Calculated properties

r2SCAN+rVV10 run on a free-standing (110) film of 13 cation layers cut from anatase (I41/amd) TiO2, bare (remark: not checked against measurements; these methods wrongly put other TiO2 phases below rutile) finished: energy relative to the bulk rutile (P42/mnm) phase = 368.2 meV per cation, energy of the crystal that it was cut from relative to the bulk rutile (P42/mnm) phase = -4.3 meV per cation